r2SCAN predicts that a (100)-cut slab of CuAuYSi₂ (about 10 Å thick, with Pd for the outermost Au) has a density of electronic states g(E) within roughly 0.2 eV on either side of the Fermi level of 0.315 states/eV per atom.
PBEsol predicts that the (101̄0) ZnHf₂C surface [P6₃/mmc] (11.2 Å film) has a density of electronic states g(E) within roughly 0.2 eV on either side of the Fermi level of 0.701 states/eV per atom.
r2SCAN+D3(BJ)-ATM predicts that Cs2TlRuF6 [Fm-3m] (remark: doubtful: the run may have ended in a false, metastable or unconverged electronic or spin state) has a density of electronic states g(E) within roughly 0.2 eV on either side of the Fermi level of 0.830 states/eV per atom and a spin polarization near EF of -100 %.
r2SCAN gives the (100) Ru₂HfSi₂ surface [I4/mmm] (8.1 Å film) a density of electronic states g(E) within roughly 0.2 eV on either side of the Fermi level of 0.506 states/eV per atom.
PBEsol predicts that the (100) surface of CaCu2P2 [P4/nmm] (6.0 Å film) has a density of electronic states g(E) within roughly 0.2 eV on either side of the Fermi level of 0.477 states/eV per atom.
PBEsol predicts that the (010) Cu₂NiRh surface [C2/m] (3.8 Å film) has a density of electronic states g(E) within roughly 0.2 eV on either side of the Fermi level of 1.177 states/eV per atom, a spin polarization near EF of -35.00 % and a largest atomic spin magnetic moment of 0.748 μB.
PBEsol predicts that the (100) surface of Sr2In3Bi2 [C2/m] (5.6 Å film) has a density of electronic states g(E) within roughly 0.2 eV on either side of the Fermi level of 0.372 states/eV per atom.
mBEEF predicts that the (110) Ta₂CN surface [Cmc2₁] (12.4 Å film) has a density of electronic states g(E) within roughly 0.2 eV on either side of the Fermi level of 0.432 states/eV per atom.